## Ru(cyclo[CCHCHCHCH])(C2H5)(CO)2/Ru(0001)
rev-vdW-DF2 results
remark: a ligand is bound by another atom than usual
net Bader charge of the adsorbate: -0.91 e
work function shift on adsorption at 1 adsorbate per 1.59 nm²: -0.62 eV
highest adsorbate normal-mode frequency (harmonic approximation): 3107 1/cm

## CH on C-precovered Rh(111) (4.0 C/nm²), periodic surface cell of 1.01 square nanometres
rev-vdW-DF2 results
net Bader charge of the adsorbate: -0.22 e
work function shift upon adsorption: -0.23 eV
highest adsorbate normal-mode frequency (harmonic approximation): 3009 1/cm

## NH3 adsorbate on Cl-modified α-cristobalite SiO2(101) (Cl: 4.9 nm⁻²), molecularly adsorbed at 0.61 per nm²
r²SCAN+rVV10 results
net Bader charge of the adsorbate: 0.01 e
ΔE_vac on adsorption: -0.20 eV

## MoCp(CO)2 adsorbed on Mo(110)
rev-vdW-DF2 results
net Bader charge of the adsorbate: -1.89 e
work function shift on adsorption at 1 adsorbate per 1.75 nm²: -0.43 eV
highest adsorbate normal-mode frequency (harmonic approximation): 3157 1/cm